Within r²SCAN, an In atom (bonded to 4 O; 3.01 Å from the defect) at an O vacancy with one H 4.4 Å away (charge -1; as H on metal; the missing O was bonded to 3 In; the metals nearest to the vacant site are In at 1.5 Å, In at 2.2 Å, Ga at 2.5 Å, In at 2.7 Å and In at 3.5 Å) in a-InGaZnO (In:Ga:Zn = 3:1:2) (remark: such values missed their lab check, which had only other elements; a learned potential made the glass; it may ionize in a larger cell; metals trap two of the electrons, and in HSE06 such forms are almost never as stable as charge +1; includes a lasting rearrangement of the glass) is found to have a ¹¹⁵In C_Q of 242 MHz and an asymmetry parameter of the nuclear quadrupole interaction of 0.16.
Within LAK on r2SCAN geometries, an In atom (bonded to 5 O and 1 H; to 6 O without the defect; 2.35 Å from the defect) at an O vacancy with one H 3.4 Å away (charge -1; as H on metal; the missing O was bonded to 3 In and 1 Ga; the metals nearest to the vacant site are Ga at 1.5 Å, Zn at 1.9 Å, Ga at 2.2 Å, Zn at 3.2 Å and Ga at 3.3 Å) in amorphous InGaZnO4 (remark: such values missed their lab check, which had only other elements; a learned potential made the glass; metals trap two of the electrons, and in HSE06 such forms are almost never as stable as charge +1) is found to have a ¹¹⁵In C_Q of -183 MHz.
Within HSE06 on r2SCAN geometries, an In atom (bonded to 5 O; 3.00 Å from the defect) at an O vacancy (charge +2; the missing O was bonded to 3 In and 1 Zn; nearest metals Zn at 2.2 Å, In at 2.4 Å, In at 2.5 Å, In at 2.6 Å and In at 3.0 Å) in a-InGaZnO (In:Ga:Zn = 5:1:3) (remark: such values missed their lab check, which had only other elements; a learned potential made the glass) is found to have a ¹¹⁵In C_Q of 271 MHz.
An In atom (with a share of the trapped electrons; neighbours O at 2.11, 2.12 and 2.15 Å; nearest metal In at 2.75 Å; 1.8 Å from the defect) at an O vacancy (charge 0; the missing O was bonded to 4 In; nearest metals In at 1.8 Å, In at 2.1 Å, In at 2.3 Å, In at 2.7 Å and Ga at 3.7 Å) in amorphous In-Ga oxide (In:Ga = 2:1) was studied in r²SCAN (remark: such values missed their lab check, which had only other elements; a learned potential made the glass), where its ¹¹⁵In C_Q equals 217 MHz and its asymmetry parameter of the nuclear quadrupole interaction equals 0.36.
An In atom (bonded to 5 O; 3.83 Å from the defect) at an O vacancy (charge +2; the missing O was bonded to 1 Ga and 3 Zn; nearest metals Zn at 1.7 Å, Zn at 2.4 Å, Ga at 2.4 Å, Zn at 3.0 Å and Ga at 3.3 Å) in a-InGaZnO (In:Ga:Zn = 1:1:2) was studied in LAK on r2SCAN geometries (remark: such values missed their lab check, which had only other elements; a learned potential made the glass; includes a lasting rearrangement of the glass), where its ¹¹⁵In C_Q equals 301 MHz.
Within r²SCAN, an In atom (bonded to 5 O; 3.63 Å from the defect) at an O vacancy holding two H (charge 0; as two H on metals; the missing O was bonded to 4 Zn; nearest metals Zn at 1.7 Å, Zn at 2.0 Å, Zn at 2.5 Å, Zn at 3.1 Å and Zn at 3.4 Å) in amorphous In-Zn oxide (In:Zn = 1:3) (remark: such values missed their lab check, which had only other elements; a learned potential made the glass; includes a lasting rearrangement of the glass) is found to have a ¹¹⁵In C_Q of -211 MHz and an asymmetry parameter of the nuclear quadrupole interaction of 0.82.
Within r²SCAN, an In atom (with a share of the trapped electrons; neighbours O at 2.09, 2.11 and 2.15 Å; nearest metal In at 2.78 Å; 4.36 Å from the defect) at interstitial H (charge -1; as a hydroxyl; nearest metals Zn at 2.2 Å, In at 2.3 Å, In at 2.6 Å, In at 2.8 Å and In at 3.4 Å) in amorphous In-Zn-O with In:Zn = 5:1 (remark: such values missed their lab check, which had only other elements; a learned potential made the glass; it may ionize in a larger cell; metals trap two of the electrons, and in HSE06 such forms are almost never as stable as charge +1; the sign means little, as η is near 1) is found to have a ¹¹⁵In C_Q of 199 MHz and an asymmetry parameter of the nuclear quadrupole interaction of 0.81.
Within HSE06 on r2SCAN geometries, an In atom (bonded to 6 O; 3.83 Å from the defect) at an O vacancy holding one H (charge +1; as H on metal; the missing O was bonded to 1 In, 1 Ga and 1 Zn; nearest metals Ga at 1.8 Å, Zn at 2.0 Å, In at 2.2 Å, In at 3.3 Å and In at 3.7 Å) in amorphous In-Ga-Zn oxide (In:Ga:Zn = 10:1:1) (remark: such values missed their lab check, which had only other elements; a learned potential made the glass; the structure isn't a minimum in HSE06) is found to have a ¹¹⁵In C_Q of -339 MHz.
Within r²SCAN, an In atom (bonded to 5 O; to 6 O without the defect; 3.68 Å from the defect) at interstitial H (charge -1; as a hydroxyl; nearest metals Ga at 2.1 Å, Ga at 2.3 Å, In at 2.4 Å, Zn at 2.7 Å and Zn at 3.2 Å) in a-InGaZnO (In:Ga:Zn = 2:3:1) (remark: such values missed their lab check, which had only other elements; a learned potential made the glass; the structure isn't a minimum in HSE06; metals trap two of the electrons, and in HSE06 such forms are almost never as stable as charge +1; the sign means little, as η is near 1) is found to have a ¹¹⁵In C_Q of 265 MHz and an asymmetry parameter of the nuclear quadrupole interaction of 0.92.
An In atom (bonded to 6 O; 3.71 Å from the defect) at an O vacancy holding two H (charge 0; as two H on metals; the missing O was bonded to 2 In and 2 Zn; nearest metals In at 2.2 Å, In at 2.2 Å, Zn at 2.4 Å, Zn at 3.1 Å and Zn at 3.1 Å) in a-InGaZnO (In:Ga:Zn = 2:1:3) was studied in r²SCAN (remark: such values missed their lab check, which had only other elements; a learned potential made the glass; the sign means little, as η is near 1), where its ¹¹⁵In C_Q equals -228 MHz and its asymmetry parameter of the nuclear quadrupole interaction equals 0.90.
Within LAK on r2SCAN geometries, an In atom (bonded to 6 O; to 7 O without the defect; 2.30 Å from the defect) at an O vacancy (charge +2; the missing O was bonded to 2 In and 1 Ga; nearest metals Ga at 2.2 Å, In at 2.3 Å, In at 2.4 Å, Zn at 3.0 Å and In at 3.0 Å) in a-InGaZnO (In:Ga:Zn = 4:1:1) (remark: such values missed their lab check, which had only other elements; a learned potential made the glass; includes a lasting rearrangement of the glass) is found to have a ¹¹⁵In C_Q of -130 MHz.
Within r²SCAN, an In atom (bonded to 5 O; to 6 O without the defect; 3.41 Å from the defect) at interstitial H (charge -1; as a hydroxyl; nearest metals Ga at 2.4 Å, In at 2.7 Å, Ga at 2.8 Å, Ga at 3.0 Å and Ga at 3.0 Å) in a-InGaZnO (In:Ga:Zn = 3:2:1) (remark: such values missed their lab check, which had only other elements; a learned potential made the glass; metals trap two of the electrons, and in HSE06 such forms are almost never as stable as charge +1; the sign means little, as η is near 1) is found to have a ¹¹⁵In C_Q of -235 MHz and an asymmetry parameter of the nuclear quadrupole interaction of 0.90.
An In atom (bonded to 6 O; 2.73 Å from the defect) at an O vacancy holding one H (charge -1; as H on metal; the missing O was bonded to 3 In and 1 Ga; nearest metals Ga at 1.7 Å, In at 2.0 Å, In at 2.4 Å, In at 2.7 Å and In at 2.9 Å) in amorphous In-Ga oxide (In:Ga = 1:1) was studied in r²SCAN (remark: such values missed their lab check, which had only other elements; a learned potential made the glass; the structure isn't a minimum in HSE06; it may ionize in a larger cell; metals trap two of the electrons, and in HSE06 such forms are almost never as stable as charge +1), where its ¹¹⁵In C_Q equals -196 MHz and its asymmetry parameter of the nuclear quadrupole interaction equals 0.53.
An In atom (bonded to 6 O; to 5 O without the defect; 3.86 Å from the defect) at interstitial H (charge -1; as a hydroxyl; nearest metals Zn at 2.5 Å, Zn at 2.5 Å, In at 2.7 Å, In at 2.9 Å and Zn at 3.0 Å) in amorphous In-Zn-O with In:Zn = 1:2 was studied in r²SCAN (remark: such values missed their lab check, which had only other elements; a learned potential made the glass; it may ionize in a larger cell; metals trap two of the electrons, and in HSE06 such forms are almost never as stable as charge +1; includes a lasting rearrangement of the glass), where its ¹¹⁵In C_Q equals 92 MHz and its asymmetry parameter of the nuclear quadrupole interaction equals 0.60.
An In atom (bonded to 6 O; 2.77 Å from the defect) at interstitial H (charge -1; as a hydroxyl; nearest metals In at 2.6 Å, Ga at 2.7 Å, In at 2.8 Å, Ga at 2.8 Å and In at 2.8 Å) in amorphous In-Ga-Zn oxide (In:Ga:Zn = 2:2:1) was studied in HSE06 on r2SCAN geometries (remark: such values missed their lab check, which had only other elements; a learned potential made the glass; metals trap two of the electrons, and in HSE06 such forms are almost never as stable as charge +1; includes a lasting rearrangement of the glass), where its ¹¹⁵In C_Q equals -121 MHz.
Within LAK on r2SCAN geometries, an In atom (bonded to 5 O; to 6 O without the defect; 2.36 Å from the defect) at an O vacancy (charge 0; the missing O was bonded to 2 In and 2 Zn; nearest metals Zn at 1.4 Å, Zn at 1.5 Å, In at 2.4 Å, In at 2.6 Å and Zn at 3.6 Å) in a-InGaZnO (In:Ga:Zn = 3:1:1) (remark: such values missed their lab check, which had only other elements; a learned potential made the glass) is found to have a ¹¹⁵In C_Q of -219 MHz.
An In atom (with a share of the trapped electrons; neighbours O at 2.18, 2.21, 2.24 and 2.34 Å; nearest metal Zn at 2.72 Å; 3.32 Å from the defect) at interstitial H (charge -1; as a hydroxyl; nearest metals Zn at 2.5 Å, Zn at 2.6 Å, Zn at 2.7 Å, In at 2.9 Å and Zn at 3.2 Å) in amorphous In-Zn-O with In:Zn = 1:1 was studied in HSE06 on r2SCAN geometries (remark: such values missed their lab check, which had only other elements; a learned potential made the glass; it may ionize in a larger cell; metals trap two of the electrons, and in HSE06 such forms are almost never as stable as charge +1), where its ¹¹⁵In C_Q equals -154 MHz and its asymmetry parameter of the nuclear quadrupole interaction equals 0.76.
Within LAK on r2SCAN geometries, an In atom (bonded to 6 O at 2.12 to 2.37 Å) in amorphous In-Zn-O with In:Zn = 2:1 (melt-quench model no. 4, without defects) (remark: such values missed their lab check, which had only other elements; a learned potential made the glass) is found to have a ¹¹⁵In C_Q of 227 MHz.
Within HSE06 on r2SCAN geometries, an In atom (bonded to 5 O; to 6 O without the defect; 3.38 Å from the defect) at interstitial H (charge -1; as H on metal; nearest metals In at 1.7 Å, In at 2.0 Å, In at 3.0 Å, In at 3.3 Å and In at 3.4 Å) in amorphous In-Ga-O with In:Ga = 3:1 (remark: such values missed their lab check, which had only other elements; a learned potential made the glass; usually not the lowest form at this charge) is found to have a ¹¹⁵In C_Q of 282 MHz.
Within HSE06 on r2SCAN geometries, an In atom (bonded to 5 O; 2.95 Å from the defect) at an O vacancy holding one H (charge -1; as H on metal; the missing O was bonded to 3 In and 1 Zn; nearest metals In at 2.1 Å, Zn at 2.3 Å, In at 2.4 Å, In at 2.4 Å and In at 3.1 Å) in amorphous In-Ga-Zn oxide (In:Ga:Zn = 1:3:6) (remark: such values missed their lab check, which had only other elements; a learned potential made the glass; it may ionize in a larger cell; metals trap two of the electrons, and in HSE06 such forms are almost never as stable as charge +1) is found to have a ¹¹⁵In C_Q of 164 MHz.
An In atom (bonded to 5 O; 3.61 Å from the defect) at interstitial H (charge -1; as H on metal; nearest metals In at 1.9 Å, In at 2.0 Å, In at 2.8 Å, In at 3.3 Å and In at 3.6 Å) in amorphous In2O3 was studied in HSE06 on r2SCAN geometries (remark: such values missed their lab check, which had only other elements; a learned potential made the glass; usually not the lowest form at this charge), where its ¹¹⁵In C_Q equals 268 MHz.
Within HSE06 on r2SCAN geometries, an In atom (bonded to 5 O; to 4 O without the defect; 2.76 Å from the defect) at an O vacancy holding two H (charge +2; as one H on metal and a hydroxyl; the missing O was bonded to 1 In, 1 Ga and 1 Zn; nearest metals Ga at 2.0 Å, In at 2.2 Å, Zn at 2.2 Å, Ga at 3.2 Å and Ga at 3.8 Å) in amorphous In-Ga-Zn oxide (In:Ga:Zn = 1:4:1) (remark: such values missed their lab check, which had only other elements; a learned potential made the glass) is found to have a ¹¹⁵In C_Q of 197 MHz.
An In atom (bonded to 6 O; 3.90 Å from the defect) at an O vacancy (charge 0; the missing O was bonded to 3 Ga; nearest metals Ga at 1.9 Å, Ga at 2.2 Å, Ga at 2.4 Å, Ga at 2.6 Å and Ga at 3.9 Å) in amorphous In-Ga-O with In:Ga = 1:5 was studied in LAK on r2SCAN geometries (remark: such values missed their lab check, which had only other elements; a learned potential made the glass; the sign means little, as η is near 1), where its ¹¹⁵In C_Q equals 147 MHz.
Within LAK on r2SCAN geometries, an In atom (bonded to 6 O at 2.12 to 2.30 Å) in a-InGaZnO (In:Ga:Zn = 5:1:6) (melt-quench model no. 5, without defects) (remark: such values missed their lab check, which had only other elements; a learned potential made the glass) is found to have a ¹¹⁵In C_Q of 125 MHz.
An In atom (bonded to 6 O at 2.09 to 2.44 Å) in amorphous In-Zn-O with In:Zn = 1:5 (melt-quench model no. 6, without defects) was studied in LAK on r2SCAN geometries (remark: such values missed their lab check, which had only other elements; a learned potential made the glass), where its ¹¹⁵In C_Q equals 155 MHz.